Computed values

crystal  space group  case  method  remark  result
Sc-doped Cu(111) (one substitutional dopant, site 4.1 Å below the surface)  -  -  rev-vdW-DF2  this method missed its lab check on pure metals  energy to replace one copper atom with scandium using the elemental solids as reservoirs -0.22 eV
pristine GaAs (110) facet  -  Si atom (in Cl2HSi; bonded to H and 2 Cl, and to As of the surface) of reacted SiHCl3 (split into Cl2HSi (on As) and Cl (on Ga)), coverage 0.74 per nm²  PBEsol ΔSCF on r2SCAN+rVV10 geometries  not checked against measurements; other products may be lower  Si 2p3/2 core-electron binding energy shift (ΔCEBE) from Si attached to H and 3 Cl in gaseous SiHCl3 -2.54 eV
In–Sb bond oxidation in InCl2(H2O)-SbH2 (InSb cluster model) by aqueous H2O2  -  3 further explicit waters, etchant at 1 mol/L, an alternative to the lowest path found, multistep oxidation  ωB97M-V/C-PCM//B3LYP-D4  this method missed its lab check; the vibrations don't confirm a saddle; probably too high, as this functional overestimates saddles with a long O-O bond; the metal has fewer neighbors than in many solids, so may react far more easily than its film; the metal may hold too few waters; ωB97M-V's barriers on metals are below measured ones  Gibbs free energy of activation ΔG‡ at 25 °C for the greatest climb from the reactants or any previously reached minimum 118.5 kJ/mol
CoAl(110)/Pca2_1-HfO2(001)/CoAl(110) heterostructure under short-circuit boundary conditions  -  8 cation planes thick, CsCl-type CoAl strained to fit the film, abrupt single-domain model, polarization counted from cubic fluorite  r2SCAN+rVV10  the same calculation in HSE06 missed its lab check; the electrode is strained by up to 7.3%  Schottky barrier for holes Φ_Bp (P toward the contact) 2.15 eV
reaction Co(iPr-amd)2* → Co(CH3CH(CH3)NC(CH3)NC(CH3)CH3)(iPr-amd)* + H* on Co/Si-terminated CoSi(100) precovered with 1.9 N(CH3)2 per nm²  -  1.56 nm² cell, iPr-amd: N,N'-diisopropylacetamidinate  harmonic transition-state theory on rev-vdW-DF2  this method missed its lab check on clean surfaces' barriers; the barrier may be far too high, as the path may not begin at the reactant's lowest pose; may be too fast, as any rise to the separated fragments isn't counted  log10 of the reactive uptake coefficient at 300 °C, excluding site blocking by the layer -3.9
alpha-quartz SiO2  P3221  B on Si's site next to Zr on Si's site, charge 0, spin 1/2, about C1 symmetry, nucleus: Si with 4 O at 1.61 to 1.63 Å, 3.9 Å from the atom with the most spin  DFT-HSE06  the isotropic part lacks core polarization  ²⁹Si A-tensor principal component of least magnitude 1.13 MHz; ²⁹Si principal hyperfine coupling constant (intermediate in magnitude) 1.60 MHz; largest-magnitude principal value of the ²⁹Si hyperfine tensor 1.63 MHz
4H-silicon carbide  -  hydrogen-vacancy pair (H_i–V_Si), in its lowest form at each charge  DFT-HSE06  the spin is unsure; not checked against measurements  ΔE^f (q = -1, E_F = E_v, hydrostatic, ΔV/V_0 = -1.5%) 59 meV; ΔE^f (q = -1, E_F = E_v, hydrostatic, ΔV/V_0 = +1.5%) -71 meV; ΔE_form (-2% biaxial strain, (001) plane, q = -1, E_F at VBM) -71 meV; ΔE_form (+2% biaxial strain, (001) plane, q = -1, E_F at VBM) -259 meV; formation energy at -1% strain under [100] uniaxial stress relative to the unstrained crystal, charge state -1, energetically most favourable orientation, Fermi level at the valence band maximum -59 meV; formation energy at +1% strain under [100] uniaxial stress relative to the unstrained crystal, charge state -1, energetically most favourable orientation, Fermi level at the valence band maximum -64 meV
fluorinated α-Al2O3 (0001) surface with an F coverage of 10.2 nm⁻²  -  reaction Al* + 3 F* + Al(CH3)3(g) → Al vacancy + AlF2(CH3)(g) + AlF(CH3)2(g) at a top Al atom (originally bonded to 3 F and 3 O), in a rebuilt form of the surface, 1.37 nm² cell  rev-vdW-DF2//r2SCAN+rVV10  r2SCAN+rVV10 missed its lab check on which materials etch; the surface has many rebuilt forms, and lower ones may exist  energy change of the overall reaction per etched atom 3.65 eV
monoclinic HfO2(010) sandwiched between TiN(001) electrodes with an excess of 7.5 O atoms/nm²  -  O vacancy (4.1 Å into the monoclinic HfO2(010) from the electrode's outer plane; nearest its centre are O at 0.2 Å, Hf at 2.0 Å and Hf at 2.0 Å) in a stack  PBEsol on r2SCAN geometries  atoms' shifts narrowly missed their lab check; one small model of the interface; includes a wider rearrangement of the stack; atoms move off their sites; the defect has rebonded away from its first site; a lower structure may be missing  defect-induced ΔE_B(O 1s) (initial state, one atom 3.5 Å from the defect center, lower of 2 distinct values there) 0.03 eV; initial-state ΔBE(O 1s) due to the defect (single atom, higher ΔBE of 2 site types 3.5 Å from defect center) 0.20 eV; initial-state Hf 4f binding energy shift due to the defect, for a single atom 3.5 Å from the defect centre 0.08 eV; initial-state O 1s binding energy shift due to the defect, for a single atom 3.6 Å from the defect centre 0.04 eV; initial-state O 1s binding energy shift due to the defect, for a single atom 3.7 Å from the defect centre 0.02 eV
TiSi  Pnma  randomly placed Ti atoms on Si sites, 12.0 per 100 lattice sites, or 24% of the Si sites, begun with parallel moments, atoms at rest, averaged over directions, two spin channels in parallel  LDA + Kubo-Greenwood on PBEsol geometries  spin mixing could raise it; may be somewhat high, as the method gives the perfect crystal a resistivity too; the host has few or slow carriers, so it may be off severalfold; the lattice partly rebuilt itself on relaxing; a cell changed shape, which a film might not allow; relaxed without spin  electrical resistivity in the T → 0 limit 178 micro-ohm cm; residual electrical resistivity normalized by defect concentration 15 μΩ cm per % of sites
4H-SiC with SiO2 films on its polar faces (model 4)  -  added F atom (bonded to 1 Si at 1.68 Å; 2.4 Å into the amorphous SiO2 from the interface at the Si face (0001) of 4H-SiC) at a regular C-C bond with added 2 F (charge -2; 0.2 Å into the amorphous SiO2 from the interface at the Si face (0001) of 4H-SiC) in a stack  r2SCAN ΔSCF on HSE06 geometries  atoms' shifts narrowly missed their lab check; one small model of the interface; the passivant doesn't stay bonded at the defect  F 1s BE (vs. 4H-SiC VBM, calibrated to one measured line) 681.78 eV
MgO (magnesium oxide)  -  substitutional palladium on the magnesium site, charge +2, no free-carrier scattering, 1e20 defects/cm³  PBEsol (partly with r2SCAN force constants) + T-matrix and Boltzmann transport  the same calculation in r2SCAN missed its lab check on dopants that give free carriers; the defect's scattering is probably a little low  mean phonon-defect scattering rate τ⁻¹ at 2 THz from the force-constant perturbation V_K alone 0.055 ns⁻¹; mean phonon-defect scattering rate τ⁻¹ at 3 THz from the force-constant perturbation V_K alone 0.25 ns⁻¹; mean phonon-defect scattering rate τ⁻¹ at 4 THz from the force-constant perturbation V_K alone 0.78 ns⁻¹; mean phonon-defect scattering rate τ⁻¹ at 6 THz from the force-constant perturbation V_K alone 12 ns⁻¹; mean phonon-defect scattering rate τ⁻¹ at 8 THz from the force-constant perturbation V_K alone 66 ns⁻¹; mean phonon-defect scattering rate τ⁻¹ at 12 THz from the force-constant perturbation V_K alone 170 ns⁻¹
t-phase ZrO2 (space group P42/nmc)  -  clamped to the polar phase's (101) plane at +3% biaxial strain, in its own lowest orientation  DFT-PBEsol  the same calculation in r2SCAN+rVV10 missed its lab check; the tetragonal cell is distorted, and is tetragonal only on average  relative energy with respect to the ferroelectric Pca2_1 film -2.7 meV per formula unit
the gas-phase protolysis Ta(CH3O)3F2 + CH3OH → Ta(CH3O)4F + HF  -  -  transition-state theory with Eckart tunneling on r2SCAN-D4//ωB97X-D3(BJ)  the same calculation in ωB97M-V missed its lab check on rates; a lower saddle may exist  log10 of the bimolecular rate constant in cm³/(molecule·s) at 100 °C (high-pressure limit) -15.7; log10 of the bimolecular rate constant in cm³/(molecule·s) at 200 °C (high-pressure limit) -15.4; log10 of the bimolecular rate constant in cm³/(molecule·s) at 300 °C (high-pressure limit) -15.3; log10 of the bimolecular rate constant in cm³/(molecule·s) at 400 °C (high-pressure limit) -15.2
orthorhombic germanium selenide  -  manganese interstitial defect  r2SCAN+rVV10  this charge state isn't settled  net atomic charge of Mn from Bader analysis, defect charge state +2 1.09 e; net atomic charge of Mn from Bader analysis, defect charge state 0 1.00 e; net atomic charge of Mn from Bader analysis, defect charge state -1 0.96 e
NiSi2  Fm-3m  dissolved Y, rich limits set by the pure elements or spontaneous vacancies, ignoring other compounds  RPBE on r2SCAN geometries  the same calculation in r2SCAN missed its lab check; this route is in doubt  activation energy for Ni-vacancy-mediated diffusion at equilibrium under Ni-rich conditions, referenced to the most stable site 6.59 eV; Si-rich equilibrium activation enthalpy of diffusion via V_Ni, with its most stable site as the zero of energy 4.24 eV
gaseous Re(Me)4O  -  from the crystal with space group C2/c, 2 formula units per primitive cell  r2SCAN on an unrelaxed geometry taken from a crystal  -  energy of the S = 3/2 state relative to the S = 1/2 state 421 kJ/mol
reaction Ti(N(CH3)2)2Cl2* + SiH3* → Ti(N(CH3)2)2Cl* + SiH3Cl* on Si/Ti-terminated C54-TiSi2(131) (axes a < b < c)  -  -  optB88-vdW//rev-vdW-DF2  the same calculation in rev-vdW-DF2 missed its lab check  E_TS − E_IS, with the reactants adsorbed separately as the initial state 1.17 eV
Si (silicon)  Fd-3m, no. 227  Co_i at the core of the undissociated 60° dislocation, Burgers vector 1/2⟨110⟩, line along ⟨110⟩, glide plane (111), core structure: glide set, with a 5/7 ring and its core atoms paired along the line, one defect per 15.4 Å of line  DFT-r2SCAN  -  distance between Co and its closest neighboring atom at the core, charge +1 2.34 Å; Löwdin Q(Co), core site, charge state +1 0.73 e; Hirshfeld μ(Co), core site, charge state +1 1.50 Bohr magnetons; distance from the dislocation core center to the most stable site, q = +1 5.0 Å; excess Voronoi volume of its most stable site in the clean dislocation core, for charge state +1 -4.3 %
individual Hf adatom on the TiN(111) slab whose next-layer N sites are saturated with adsorbed NH  -  -  transition-state theory on RPBE with r2SCAN+rVV10's prefactor  the same calculation in r2SCAN+rVV10 missed its lab check on barriers; the adatom is metastable, as it's lower once it enters or rearranges the surface; it has partly or wholly broken a bond of the surface; an idealized termination  k_hop per path along the easiest direction (T = 25 °C) 2.5e-12 s⁻¹; k_hop per path along the easiest direction (T = 100 °C) 1.9e-07 s⁻¹; k_hop per path along the easiest direction (T = 250 °C) 0.070 s⁻¹; k_hop per path along the easiest direction (T = 400 °C) 86 s⁻¹
amorphous mixed oxide of indium, gallium and zinc in the atomic proportions 1:1:2  -  O vacancy holding one H (charge 0; as H on metal; the missing O was bonded to 1 In, 1 Ga and 1 Zn; nearest metals In at 2.0 Å, Zn at 2.2 Å, Ga at 2.4 Å, Zn at 3.1 Å and Zn at 3.2 Å)  HSE06 on r2SCAN geometries  not checked against measurements; a learned potential made the glass; it may ionize in a larger cell; this form is never the stable one in HSE06  rms EPR linewidth ΔB_rms (whole pattern, In, Ga and H hyperfine structure) 234.3 mT; standard deviation of the complete electron paramagnetic resonance line shape from hyperfine coupling to all indium, gallium and hydrogen nuclei but the single largest contributor 151.4 mT; spin participation ratio (as a fraction of a cell of about 160 atoms) 0.029
bilayer of GaSe-type In2SSe (Se-In-In-S from the bottom) on GaSe-type In2SSe (S-In-In-Se from the bottom) midway between AbbA BaaB and AbbA CbbC stacking  -  sites lettered from the bottom, anions in capitals  HSE06-D3(BJ) on r2SCAN+rVV10 geometries  not checked against measurements; sensitive to the layer spacing, which this method didn't relax  E − E(AbbA BaaB) 23.10 meV per unit cell
InN(0001) with co-adsorbed H on surrounding sites  -  reaction H2O(g) + Cl* → OH* + HCl(g) (exchange with a surface group; the molecule's H atom bonds to the surface group's Cl atom, and the rest of the molecule stays on the surface) at a surface In atom, H on three top atoms in four, a neighbouring In bears H, 1.30 nm² cell  ωB97M-V//r2SCAN+rVV10  not checked against measurements  pre-reaction adsorption energy, negative when bound -1.42 eV; net reaction energy including product desorption, from separated reactants to separated products 0.68 eV
amorphous In-Ga-Zn oxide (In:Ga:Zn = 1:2:1)  -  Zn atom (bonded to 5 O; to 4 O without the defect; 3.60 Å from the defect) at interstitial H (charge -1; as a hydroxyl; nearest metals Ga at 2.5 Å, Ga at 2.5 Å, Ga at 2.8 Å, In at 2.8 Å and In at 3.0 Å)  DFT-r2SCAN  not checked against measurements; a learned potential made the glass; it may ionize in a larger cell; metals trap two of the electrons, and in HSE06 such forms are almost never as stable as charge +1; includes a lasting rearrangement of the glass; without the cell's charged background, about 0.2 eV higher per unit of positive charge; with the core hole its sign may differ  Zn 1s binding energy shift without final-state effects, relative to the Zn average in the defect-free film 0.00 eV; initial-state zinc 1s core-electron binding energy minus that of the same atom without the defect -0.21 eV